r²SCAN ΔSCF on r²SCAN+rVV10 geometries run on hydroxylated monoclinic HfO2(-111), with 2.3 terminal OH and 2.3 bridging OH per nm², surface Hf atom (bonded to 6 O, and to O of the adsorbate; 1.8 Å below the adsorbate-free surface's top heavy atom) beside intact adsorbed H2O2, coverage 0.76 per nm² (remark: its lab check passed, but had no case like this; less sure for a transition metal in a compound) finished: Hf 4f7/2 chemical shift referenced to the substrate's own Hf 4f7/2 line = 0.11 eV, Hf 4f7/2 XPS shift due to initial-state effects, measured from the substrate's own peak = 0.03 eV, relaxation contribution to the Hf 4f7/2 chemical shift with respect to the substrate peak = 0.08 eV
PBEsol ΔSCF on r²SCAN+rVV10 geometries run on OH-terminated α-cristobalite SiO2(101) bearing 4.9 single Si–OH groups per square nanometer, Hf atom (in C7H19HfN2O; bonded to O and 2 N, and to 2 O of the surface) of the adsorbed product of the step O-Hf(NEtMe)3* + MeOH → O-Hf(NEtMe)2(OMe)* + HNEtMe (earlier: Hf(NEtMe)4 binds at O-H and loses NEtMe as HNEtMe), adsorbed at an areal density of 0.61/nm² (remark: not checked against measurements; the product may have lower forms; less sure for a transition metal in a compound) finished: Hf 4f7/2 binding energy shift relative to Hf bonded to 4 N in gas-phase Hf(NEtMe)4 = 0.89 eV